First-principles data

Compound & Functional & Remark & Result \\
\hline
Nb monomer at an A step (square microfacet) on Ni(111) & RPBE & the adatom is metastable, as it's lower once it enters or rearranges the surface & nearest-neighbour distance to Ni at the foot of the step 2.36 Å; q_Bader at the step foot 0.92 e; size of the Hirshfeld local spin moment at the step foot 0.33 μ_B \\
Cu/Ni(2 ML)/Ru(0001) (single adatom, pseudomorphic film) & GGA-PBEsol & the adatom is metastable, as it's lower once it enters or rearranges the surface; it's partly embedded in the top layer; the added element's arrangement is assumed & nearest-neighbor Ni distance at the lowest-energy site 2.28 Å; adatom height at the lowest-energy site, relative to the outermost atom of the clean surface 0.80 Å; Bader partial charge at the energetically preferred site -0.03 e; abs(ms) of the adatom from Hirshfeld partitioning, lowest-energy adsorption site 0.03 μ_B \\
isolated W adatom on Ta(110) with 25% Ni in the top layer & GGA-PBEsol & the adatom is metastable, as it's lower once it enters or rearranges the surface; the added element's arrangement is assumed & nearest-neighbor Ni distance at the lowest-energy site 2.34 Å; adatom height at the lowest-energy site, relative to the outermost atom of the clean surface 1.23 Å; Bader partial charge at the energetically preferred site -0.44 e; abs(ms) of the adatom from Hirshfeld partitioning, lowest-energy adsorption site 0.00 μ_B \\